Simulation summary

TaWC2 (R-3m), +3.38% shear strain between [11-20] and [0001]; DFT (LDA); mean nearest-neighbour (NN) spacing 2.152 angstrom; minimum first-shell distance around W 2.146 angstrom; largest W–ligand distance in the first coordination shell 2.208 angstrom
C₂MoTa (P4/mmm); SevenNet-0 (machine-learned potential); ΔEf -0.3 eV per atom
AuBi₄ (P4/nbm); MACE-MPA-0 (machine-learned potential); cell volume per atom 30 Å³ per atom
Nb₅P₆Ta (R32), at 3 GPa; DFT-PBE; density of states N(E) averaged over approximately EF ± 0.4 eV 0.281 states/eV per atom